Crystal	Space group	Theory	Result
monoclinic Na6Ge2Se7	C2/c	r²SCAN+rVV10 shifted to the HSE06 gap	refractive index at 589 nm at 52° to the c axis 2.33; n (E ∥ b, λ = 589 nm) 2.36; refractive index at 589 nm for light polarized at 37° to a 2.41
tetragonal LaNi2SnGe	P4/nmm	r2SCAN	formation energy from the elements -0.64 eV atom⁻¹
tetragonal TiRhPt6	P4/mmm	r2SCAN	orbital-resolved DOS at EF for Ti 3d (eV⁻¹ per Ti atom) 0.46; orbital-resolved DOS at EF for Rh 4d (eV⁻¹ per Rh atom) 2.05; orbital-resolved DOS at EF for Pt 5d (eV⁻¹ per Pt atom) 0.94
CaAu2Ga6	P4/mmm	r2SCAN	ρ_calc 8.22 g cm⁻³
tetragonal BaRh2Sb2	P4/nmm	r2SCAN	closest Rh–Sb contact distance 2.66 Å; closest Ba–Rh contact distance 3.53 Å
tetragonal Sc2FeCuC	P4/mmm	r2SCAN	density of electronic states at εF 0.35 per eV per atom
orthorhombic Ca3Pd2Cu	Pnma	r2SCAN	formation energy from the elements -0.50 eV atom⁻¹
orthorhombic Ti4CuC2	Cmcm	r2SCAN	σ_abs/V for a small spherical nanoparticle in water at λ = 400–700 nm 14 μm²/μm³; σ_abs/V for a small spherical nanoparticle in water at λ = 700–1350 nm 6.5 μm²/μm³